DFT results

2H-MoS2 (P63/mmc), F on S's site next to a vacancy of Mo / HSE / binding energy E_b for F_S⁺ + V_Mo⁻ -> (F_S–V_Mo)⁰ (> 0 is attractive): 2.15 eV / binding energy E_b for F_S⁰ + V_Mo⁻ -> (F_S–V_Mo)⁻ (> 0 is attractive): 2.37 eV / binding energy E_b for F_S⁰ + V_Mo²⁻ -> (F_S–V_Mo)²⁻ (> 0 is attractive): 2.22 eV
Ga₂SiS (I-42d), H in an interstitial position / HSE / (+/−) level relative to the valence band maximum: 1.38 eV / (+/−) level's depth below the conduction band minimum: 0.74 eV